{"formula": "Ti8Ta", "sg": "I4/mmm", "xc": "hybrid DFT (HSE06)", "calculated band gap [eV]": 0.00}
{"formula": "Sr4Zn2SbP3", "sg": "Cm", "xc": "DFT-PBEsol", "volume [Å³ per atom]": 26.0}
{"formula": "MgYAuCu", "sg": "F-43m", "xc": "SevenNet-0 (machine-learned potential)", "bulk modulus [GPa]": 75}
{"formula": "InAl5N5As", "sg": "P3m1", "xc": "DFT-PBEsol", "density of states within about 0.4 eV of the Fermi level [states/eV per atom]": 0.126}
{"formula": "Heusler TiCo2Al", "sg": "Fm-3m", "case": "Rh incorporated on the Co sublattice (Rh_Co), 1 out of 16", "xc": "DFT (r2SCAN)", "remark": "doubtful: the average over energy may be far from the value at the Fermi level itself, and can even change the other way", "spin polarisation near the Fermi level [%]": 82.83}
{"formula": "AgInSe2", "sg": "Pna21", "case": "(100) surface, 14.6 Å film", "xc": "hybrid DFT (HSE06)", "ionization potential [eV]": 6.13}
{"formula": "Mn3Cu4Ge2", "sg": "P-62m", "xc": "DFT-PBEsol", "elastic constant C13 [GPa]": 98.17, "elastic constant C33 [GPa]": 190.8, "elastic constant C44 [GPa]": 71.16, "largest spin moment on one atom [μB]": 2.967, "Poisson's ratio (Hill average)": 0.298, "longitudinal speed of sound in a polycrystal [km/s]": 5.165}
{"formula": "Ba2CuZn", "sg": "P63/mmc", "case": "Fe incorporated on the Cu sublattice (Fe_Cu), 1 out of 8", "xc": "DFT (r2SCAN)", "lattice constant a [Å]": 4.518, "lattice constant c [Å]": 17.14, "mean distance from the doped site to its 3 nearest neighbours [Å]": 2.592, "change in volume per atom [%]": 0.342}